Computed values

formula; system; method; remark; E_removal (neutral F to infinite separation, unrelaxed) [eV]
Si(111):Cl (1 Cl per top Si) after Cl → F exchange at 7.8 sites/nm²; recoil ejection of F from the surface, T = 0 K, cell area A = 1.15 nm², outward recoil ⊥ surface, outermost F bound to 1 surface Si; r2SCAN meta-GGA; this method missed its lab check on differences between elements' cohesive energies; 5.72